{"formula": "BPSG with an atomic ratio B:P:Si = 3:2:14 (modeled as Si28B6P4O75)", "case": "reaction B-O + H2S → B-SH + H-O of one molecule with one B-O bond, post-reaction structure for one representative 1.38 Å bond, target B linked to 3 O, leaving-group O linked to 1 B and 1 P at 142° to that bond", "xc": "r²SCAN+rVV10", "remark": "the glass is a bond-switching model", "QTAIM charge of the attacked B center [e]": 2.24, "QTAIM charge of the leaving O atom [e]": -1.44, "Bader charge on the S atom of the molecule [e]": -0.58, "AIM charge on the hydrogen atom being transferred [e]": 0.68}
{"formula": "SiBCN glass (H atomic fraction 8%, model stoichiometry Si28B24N54C8H10)", "case": "reaction B-C + HBr → B-Br + H-C of one molecule with one B-C bond, at one 1.65 Å bond picked as typical, with the attacked B bonded to 2 N and 1 C, and the leaving C to 3 B and 1 Si at angles of 103°, 113° and 117° to the bond, in the product", "xc": "r²SCAN+rVV10", "remark": "the glass is a bond-switching model; the molecule splits at another bond first", "QTAIM charge of the attacked B center [e]": 2.10, "QTAIM charge of the leaving C atom [e]": -2.01, "Bader charge on the Br atom of the molecule [e]": -0.62, "AIM charge on the hydrogen atom being transferred [e]": -0.07}